At the r2SCAN level, intermetallic Ta2V3 (space group Fmmm) (at 12 GPa) shows a density of states within about 0.2 eV of the Fermi level of 1.217 states/eV per atom.